Q: What does HSE06 hybrid DFT give for Mg2Ni3O8 (C2/m)?
A: The electronic permittivity is 6.48, the refractive index is 2.55, the birefringence is 0.705, the reflectance below the gap is 0.190 and the electronic polarisability is 19.3 Å³ per formula unit.

Q: What does HSE06 hybrid DFT give for AsS2 (C2/m, no. 12)?
A: The electronic permittivity is 11.1, the refractive index is 3.34, the birefringence is 1.441, the reflectance below the gap is 0.290 and the electronic polarisability is 11.9 Å³ per formula unit.

Q: What does HSE06 hybrid DFT give for SrAsO3 (P1)?
A: The electronic permittivity is 2.88, the refractive index is 1.70, the birefringence is 0.050, the reflectance below the gap is 0.067 and the electronic polarisability is 7.73 Å³ per formula unit.

Q: What does HSE06 hybrid DFT give for Li8NbO6 (P-1, no. 2)?
A: The electronic permittivity is 3.29, the refractive index is 1.81, the birefringence is 0.022, the reflectance below the gap is 0.084 and the electronic polarisability is 13.4 Å³ per formula unit.

When CaZn2Si2O7(H2O) (junitoite) is measured, the refractive index is 1.664 (at 589 nm).
Q: What does r2SCAN meta-GGA give for junitoite (CaZn2Si2O7·H2O)?
A: The electronic permittivity is 2.83, the ionic permittivity is 4.65, the refractive index is 1.68, the birefringence is 0.008, the reflectance below the gap is 0.065 and the electronic polarisability is 15.2 Å³ per formula unit.

Task: estimate the r2SCAN meta-GGA result for MgPt(BO3)2 (R-3, no. 148).
Answer: electronic permittivity 4.37, ionic permittivity 3.23, refractive index 2.09, birefringence 0.345, reflectance below the gap 0.125 and electronic polarisability 11.7 Å³ per formula unit

Experimentally, BiOF (P4/nmm) has a refractive index of 2.213 (zavaritskite, at 589 nm).
Task: estimate the HSE06 hybrid DFT result for zavaritskite (BiOF).
Answer: electronic permittivity 4.36, refractive index 2.09, birefringence 0.197, reflectance below the gap 0.124 and electronic polarisability 5.49 Å³ per formula unit

Task: estimate the r2SCAN meta-GGA result for ThOTe (P4/nmm).
Answer: electronic permittivity 8.15, ionic permittivity 14.0, refractive index 2.85, birefringence 0.419, reflectance below the gap 0.231 and electronic polarisability 12.3 Å³ per formula unit

Q: What does HSE06 hybrid DFT give for HgCdS2 (R3m, no. 160)?
A: The electronic permittivity is 6.45, the refractive index is 2.54, the birefringence is 0.040, the reflectance below the gap is 0.189 and the electronic polarisability is 15.6 Å³ per formula unit.

Q: What does r2SCAN meta-GGA give for RbH2PO4·H2O (P21/c)?
A: The electronic permittivity is 2.23, the ionic permittivity is 3.42, the refractive index is 1.49, the birefringence is 0.022, the reflectance below the gap is 0.039 and the electronic polarisability is 8.85 Å³ per formula unit.

Q: What does HSE06 hybrid DFT give for Ni(N2H5)2(SO4)2 (P-1, no. 2)?
A: The electronic permittivity is 2.59, the refractive index is 1.61, the birefringence is 0.020, the reflectance below the gap is 0.054 and the electronic polarisability is 17.1 Å³ per formula unit.

Task: estimate the r2SCAN and r2SCAN+rVV10 result for Cs3BS3 (P2_1/c, no. 14).
Answer: electronic permittivity 3.43, ionic permittivity 3.88, refractive index 1.85, birefringence 0.056, reflectance below the gap 0.089 and electronic polarisability 24.3 Å³ per formula unit

Task: estimate the HSE06 hybrid DFT result for K2Zr(NH2)6 (R-3c).
Answer: electronic permittivity 3.06, refractive index 1.75, birefringence 0.036, reflectance below the gap 0.074 and electronic polarisability 19.4 Å³ per formula unit

Q: What does r2SCAN and r2SCAN+rVV10 give for half-Heusler ThRhSb?
A: The electronic permittivity is 18.0, the ionic permittivity is 7.28, the refractive index is 4.24, the birefringence is 0.000, the reflectance below the gap is 0.382 and the electronic polarisability is 15.1 Å³ per formula unit.

Q: What does HSE06 hybrid DFT give for Ba2US6 (P4_2/nmc, no. 137)?
A: The electronic permittivity is 7.62, the refractive index is 2.76, the birefringence is 0.702, the reflectance below the gap is 0.219 and the electronic polarisability is 38.3 Å³ per formula unit.

Task: estimate the r2SCAN meta-GGA result for Sr2VO4Cl (Pbcm, no. 57).
Answer: electronic permittivity 3.14, ionic permittivity 5.38, refractive index 1.77, birefringence 0.029, reflectance below the gap 0.077 and electronic polarisability 14.0 Å³ per formula unit

Q: What does HSE06 hybrid DFT give for YInTeO6 (P312, no. 149)?
A: The electronic permittivity is 3.54, the refractive index is 1.88, the birefringence is 0.100, the reflectance below the gap is 0.093 and the electronic polarisability is 13.0 Å³ per formula unit.

Task: estimate the r2SCAN meta-GGA result for Ca3Ga4O9 (Cmm2, no. 35).
Answer: electronic permittivity 3.28, ionic permittivity 7.28, refractive index 1.81, birefringence 0.003, reflectance below the gap 0.083 and electronic polarisability 22.0 Å³ per formula unit

Experimentally, As2Se3 (amorphous) has a refractive index of 2.784 (at 8000 nm). Experimentally, As2Se3 (phase not stated) has an electronic permittivity of 8.8 (along c, 300 K).
Task: estimate the HSE06 hybrid DFT result for As2Se3 (P-1, no. 2).
Answer: electronic permittivity 7.19, refractive index 2.68, birefringence 0.365, reflectance below the gap 0.208 and electronic polarisability 22.3 Å³ per formula unit

Q: What does r2SCAN and r2SCAN+rVV10 give for Ba2MgSbAs (Cmc2_1, no. 36)?
A: The electronic permittivity is 8.43, the ionic permittivity is 7.90, the refractive index is 2.90, the birefringence is 0.090, the reflectance below the gap is 0.238 and the electronic polarisability is 29.6 Å³ per formula unit.

Q: What does r2SCAN meta-GGA give for Na4MoO2N2 (P-1, no. 2)?
A: The electronic permittivity is 3.16, the ionic permittivity is 3.66, the refractive index is 1.78, the birefringence is 0.155, the reflectance below the gap is 0.078 and the electronic polarisability is 13.4 Å³ per formula unit.

Task: estimate the r2SCAN meta-GGA result for Na5Hf2F13 (C2/m, no. 12).
Answer: electronic permittivity 2.02, ionic permittivity 4.33, refractive index 1.42, birefringence 0.009, reflectance below the gap 0.030 and electronic polarisability 15.9 Å³ per formula unit

In experiments on In2Se3 (phase not stated), the electronic permittivity is 9.53.
Task: estimate the HSE06 hybrid DFT result for In2Se3 (I4_1md, no. 109).
Answer: electronic permittivity 5.10, refractive index 2.26, birefringence 0.058, reflectance below the gap 0.149 and electronic polarisability 22.9 Å³ per formula unit

Q: What does r2SCAN meta-GGA give for La2TeF4 (R-3m, no. 166)?
A: The electronic permittivity is 4.65, the ionic permittivity is 11.4, the refractive index is 2.16, the birefringence is 0.135, the reflectance below the gap is 0.134 and the electronic polarisability is 16.6 Å³ per formula unit.